DFT results

Q: What does r²SCAN give for tetragonal Mn$_2$Fe$_5$Al intermetallic (I4/mmm)?
A: The bulk modulus K is 143 GPa.

Task: estimate the r2SCAN+rVV10 result for monoclinic Li$_6$Sr$_2$Al intermetallic (C2/m).
Answer: modulus of elasticity in shear 8 GPa and elastic modulus (E) 21 GPa

Task: estimate the r2SCAN+rVV10 result for tetragonal cadmium zinc hafnium telluride (Cd$_{11}$Zn$_4$HfTe$_{16}$) (I-42m) (remark: the magnetic order is undecided).
Answer: maximum magnetic moment on an individual atom 0.85 μB, magnetization 0.02 T, magnitude of the spin polarisation of the Fermi-level density of states 83 % and E(lowest non-FM order) − E(FM) 0.0 meV per magnetic atom

Q: What does HSE06 give for Ni8CoRh15O32 (P-1)?
A: The density ρ is 7.10 g/cc and the energy above the convex hull of competing phases is 7 meV atom⁻¹.

Task: estimate the PBEsol result for the (2 1 0) surface of cubic niobium germanide (NbGe) (P2$_1$3).
Answer: electron work function 4.43 eV

Task: estimate the r²SCAN result for monoclinic calcium zinc oxide (Ca$_5$ZnO$_6$) (C2/m).
Answer: modulus of elasticity in shear 70 GPa and elastic modulus (E) 176 GPa

Task: estimate the r²SCAN result for orthorhombic praseodymium iridium silicide (Pr$_3$Ir$_4$Si$_4$) (Immm).
Answer: volume 19.2 Å^3/atom

Q: What does r2SCANh give for triclinic LuGa$_7$Al$_8$As$_8$P$_8$ (P1)?
A: The computed band gap is 2.28 eV.